PBE+D3(BJ) gives the palladium sulfide PdS₂ (Pbca) (+1.6% biaxial strain in the (010) plane) a longest distance from Pd to its first shell of neighbours of 2.362 Å and a strain normal to the (010) plane of -0.437 %. PBE+D4 predicts that BaHg (Pm-3m) (+2% biaxial strain in the (001) plane, other dimensions held) (remark: doubtful) has an energy relative to the unstrained cell of 5.689 meV/atom. DFT-PBE predicts that Al₄Sb₃As (Amm2) (+1.6% biaxial strain in the (001) plane) has a longest distance from Al to its first shell of neighbours of 2.723 Å and a strain normal to the (001) plane of -1.520 %. DFT (LDA) gives CsRbPtCl6 (F-43m) (at 1.5 GPa) a volume of 23.9 Å³ per atom. rSCAN predicts that MoNiSi4 (R-3m) (at 2.5 GPa) has a theoretical band gap of 0.00 eV. HSE06@PBE gives a freestanding sheet of As₂S₃ (on the lattice of As2Se3) a theoretical band gap of 1.28 eV. PBE+D3 predicts that thortveitite-type In₂Ge₂O₇ (+1.2% biaxial strain in the (010) plane) has a mean electron effective mass of 0.21 electron masses. EAM (force field) gives Fe₆PtNi intermetallic (P6̄m2) a shear modulus (Hill average) of 33.91 GPa, a Young's modulus (Hill average) of 94.24 GPa, an elastic constant C11 of 185.7 GPa, an elastic constant C12 of 152.5 GPa, an elastic constant C13 of 84.81 GPa and an elastic constant C33 of 266.5 GPa. DFT-r2SCAN gives Sn₂Sb₂Se₅ (Cm) a volume of 28.8 Å³ per atom. DFT (LDA) gives CuS2 (Pnnm) (remark: doubtful: it includes the strain energy of another functional's geometry) an energy relative to the Pa-3 structure of 0.61 meV/atom. Experimentally, Cr3Se4 (C2/m) has an ordered moment of 4 μB (for Cr, 4.2 K, Cr I site). DFT (LDA) gives the chromium selenide Cr₃Se₄ (C2/m) (spins ferromagnetic) a density of states within about 0.4 eV of the Fermi level of 0.602 states/eV per atom, a spin polarisation near the Fermi level of 25.29 % and a largest spin moment on one atom of 2.788 μB. MACE-MPA-0+D3(BJ) (machine-learned potential) gives Zn₄SSe₃ (Cm) (Cm order with 46% unlike pairs) an energy relative to the Cm order with 42% unlike pairs of -0.772 meV/atom. DFT (LDA) gives zinc blende GaSb (at 2 GPa) a volume of 26.9 Å³ per atom. DFT-PBE predicts that the copper indium antimonide Cu₂InSb (P4/mmm) (on the lattice of Ag2InSb) (remark: doubtful) has a density of states within about 0.2 eV of the Fermi level of 0.448 states/eV per atom. DFT (LDA) predicts that rock salt NbC (Fm3̄m) has a density of states within about 0.2 eV of the Fermi level of 0.362 states/eV per atom and a mean Fermi velocity of 8.160 10⁵ m/s. When unstrained MgSiN2 (Pna21) is measured, the band gap is 5.6 eV (X-ray emission and absorption). GLLB-SC predicts that beta-NaFeO2-type MgSiN₂ (+6.75% shear strain between [010] and [001]) has a theoretical band gap of 6.63 eV.